formula  symmetry  system  theory  remark  result  measured
HfO<sub>5</sub>W  #5  (100) biaxial strain, ε = +2.4%  SCAN  -  electron band mass 2.22 m0  -
cubic double perovskite AgBa<sub>2</sub>IO<sub>6</sub>  -  -  MACE-MPA-0 (machine-learned potential)  -  ΔH<sub>f</sub> -1.64 eV atom⁻¹  -
ScIrSi3  I4mm  on the lattice of LaIrSi3  PBEsol  -  ρλ product along [001] 19.72 10⁻¹⁶ Ω m²  -
PtS<sub>2</sub>  -  2D form  GFN1-xTB (tight binding)  -  average in-plane Young's modulus Y<sub>2D</sub> 50.74 N/m  -
BiCaFZn  #129  -  r²SCAN  -  ΔH<sub>f</sub> -1.77 eV atom⁻¹  -
Al<sub>2</sub>GaIn<sub>2</sub>N<sub>5</sub>  #8  -  PET-MAD-S 1.6 (machine-learned potential)  -  Hill shear modulus 93.46 GPa; Young's modulus (Voigt–Reuss–Hill average) 238.3 GPa; VRH Poisson's ratio 0.275; empirical-model Hv 14.11 GPa; v<sub>L</sub> (polycrystal) 7.305 km s⁻¹; transverse sound velocity v<sub>t</sub> of the polycrystalline aggregate 4.071 km s⁻¹  -
h-BN  P63/mmc  +1.5% uniaxial strain along [1-100]  r2SCAN+rVV10  -  elastic strain energy 5.388 meV per atom; σ (uniaxial, tension positive) 12.81 GPa  -
HfLa<sub>2</sub>Sc  #25  -  LDA  doubtful  density of states within about 0.2 eV of the Fermi energy 1.580 states/eV per atom  -
ordered ZnS<sub>0.5</sub>Se<sub>0.5</sub>  #156  under uniaxial strain of -2.25% in the [0001] direction  PBEsol  -  strain averaged over the two transverse directions 0.598 %  -
calcite-type manganese(II) carbonate  -  AFM stacking of FM (10-10) layers  PBE  -  maximum local spin moment 4.403 μB; total energy relative to the ferromagnetically initialized calculation -25.39 meV per Mn atom  MnCO3 (calcite, R-3c): ordered moment = 5 μB (for Mn)
Ge<sub>2</sub>TiW  #25  under uniaxial strain of -2.25% in the [001] direction  PBEsol  -  density of states within about 0.2 eV of the Fermi energy 0.411 states/eV per atom; mean magnitude of the group velocity on the Fermi surface 5.950 10⁵ m/s; elastic strain energy 4.332 meV per atom; σ (uniaxial, tension positive) -3.985 GPa  -
AlO<sub>3</sub>Sc  #127  -  rigid-ion Morse (force field)  without LO-TO splitting  highest optical phonon frequency at Γ 875 1/cm  -
ordered BiTe<sub>0.5</sub>Se<sub>0.5</sub>  #156  -  LDA  doubtful: it includes the strain energy of another functional's geometry  ΔH<sub>f</sub> -0.20 eV atom⁻¹  -
B<sub>2</sub>CoFe  #31  (001) biaxial strain, ε = +3%  r2SCAN+rVV10  -  total magnetic moment per atom 0.32 μB/atom  -
HgS<sub>6</sub>Zn<sub>5</sub>  #156  -  Stillinger-Weber (force field)  -  elastic stiffness c44 20.74 GPa; VRH Poisson's ratio 0.367; v<sub>L</sub> (polycrystal) 4.735 km s⁻¹; transverse sound velocity v<sub>t</sub> of the polycrystalline aggregate 2.171 km s⁻¹; Debye temperature from elastic constants 265.6 K  -
CdGeLi<sub>2</sub>  #225  -  PBEsol  -  average volume per atom 15.9 Å³/atom  -